Q: What does DFT-PBEsol give for ScAu2Al(110) surface [Fm-3m, No. 225] (4.6 Å thin film)?
A: The γ_surf is 1.3 J/m².

Task: estimate the SevenNet-0 (machine-learned potential) result for Ba2Y2Ge2O(100) surface [I4/mmm, No. 139] (7.0 Å thin film).
Answer: γ_surf 0.6 J/m²